| Formula | Space group | Case | Functional | Result | expt. |
|---|---|---|---|---|---|
| SiC: 4H-SiC with 2 Al and 3 C added, and 2 Si removed, in charge state −1, structure fc2be6 | - | - | PBEsol | E_rel (start = 0) 0.65 eV | - |
| tetragonal Pt2Si | - | - | r2SCAN+rVV10 | formation enthalpy -0.75 eV per atom | formation enthalpy -213 kJ/mol (298 K) |
| RhCu6Au | Cmmm | - | r²SCAN | calculated bandgap energy 0.00 eV | - |
| Nb5SiSb2 | I4/mcm | (110) face | r²SCAN | E_surf 1.66 J/m² | - |